Computed values

Formula, Space group, Method, Color coordinate L*, a* (CIELAB colour), "CIELAB b* (+ yellow, − blue)", "CIE 1976 a,b chroma"
monoclinic Sr3In2Ga4, C2/m, DFT-r2SCAN, 72, 11, 3, 12
orthorhombic Ni4PdPt, Pmmm, DFT-r2SCAN, 87, 0.00, 2, 2
ScZr2C2, Immm, DFT-r2SCAN, 68, 0.00, 2, 2
orthorhombic YPdAg, Cmcm, DFT-r2SCAN, 77, 3, 18, 19
LiCu2Se2, P-3m1, DFT-r2SCAN, 39, 10, -10, 14
YZrP2, R-3m, DFT-r2SCAN, 65, -1, -6, 6
tetragonal Pd7SnAs2Te2, I4/mmm, DFT-r2SCAN, 86, -2, 5, 6
tetragonal BaNiRhGe2, I-4m2, DFT-r2SCAN, 72, 9, 5, 10